Simulation summary

MgCu2SiS3Se in Cm, Br substituting for S (site 2 of 2), 1 in 12 by HSE06 => calculated max. energy gap near EF 1.163 eV, calculated highest occupied to lowest unoccupied eigenvalue gap 1.163 eV, M_tot per cell 1 μB, maximum local spin moment 0.265 μB
Sn3TiS4Se4 in C2, Cl substitutional on Se (site 1 of 2), 1-in-8 replacement by AM05 => calculated max. energy gap near EF 0.222 eV, calculated highest occupied to lowest unoccupied eigenvalue gap 0.000 eV
Zn3HgMg2Te6 in P3m1 by HISS => calculated max. energy gap near EF 1.677 eV, calculated highest occupied to lowest unoccupied eigenvalue gap 1.677 eV
MgCdS2 in P3m1, neutral Mg vacancy (site 1 of 3), 48-atom cell by BEEF-vdW => calculated max. energy gap near EF 1.759 eV, calculated highest occupied to lowest unoccupied eigenvalue gap 0.062 eV
chalcopyrite CdGeAs2, Sr substitutional on Cd, 1-in-8 replacement by HSE06 => calculated max. energy gap near EF 0.437 eV, calculated highest occupied to lowest unoccupied eigenvalue gap 0.437 eV [measured: undoped CdGeAs2 (chalcopyrite, I-42d): band gap = 0.55 eV]
CdZnO2 in Cmmm, neutral O vacancy (next to 2 Cd and 2 Zn), 32-atom cell by DD-r²SCANH => calculated max. energy gap near EF 2.356 eV, calculated highest occupied to lowest unoccupied eigenvalue gap 2.356 eV
K2TeBr4I2 in I4/m, Se substituting for Te, 1 in 4 by HSE06 => calculated max. energy gap near EF 2.197 eV, calculated highest occupied to lowest unoccupied eigenvalue gap 2.197 eV
La3SeO3 in R-3, neutral vacant Se site, 28-atom host supercell by HSE06 => calculated max. energy gap near EF 2.291 eV, calculated highest occupied to lowest unoccupied eigenvalue gap 0.569 eV, M_tot per cell 0.000 μB, maximum local spin moment 0.000 μB
Ga2BiSbO8 in Cmmm, neutral Ga vacancy, 48-atom cell by HSE06 (remark: doubtful) => calculated max. energy gap near EF 0.991 eV
BaLiSb in P63/mmc by HSE06 => calculated max. energy gap near EF 1.291 eV, calculated highest occupied to lowest unoccupied eigenvalue gap 1.291 eV
TlMnAlF6 in P312, neutral Tl interstitial, 27-atom cell by DD-r²SCANH => calculated max. energy gap near EF 5.197 eV, calculated highest occupied to lowest unoccupied eigenvalue gap 0.000 eV, M_tot per cell 16 μB, maximum local spin moment 4.690 μB
alpha-cristobalite BeF2 in P41212, O substituting for F, 1 in 16 by HISS (remark: doubtful) => calculated max. energy gap near EF 5.635 eV